Task: estimate the r2SCAN result for gallium antimonide (GaSb) (F$\bar{4}$3m, no. 216) (under a constant hydrostatic tension of 2 GPa, in shear on (111) along [11-2], other stresses relaxed, stress and strain counted from the hydrostatic state).
Answer: strain normal to the plane (at 42% shear strain) -1.5 % and strain normal to the plane (at 45.5% shear strain) -2.0 %

Q: What does r2SCAN+rVV10 give for Ca on Mo's site in 2H-MoTe2 (P63/mmc) (remark: the spin is unsure)?
A: The unpaired electrons (charge -2) is 2 and the local moment on the Ca atom (charge -2, in its PAW sphere) is 0.02 μB.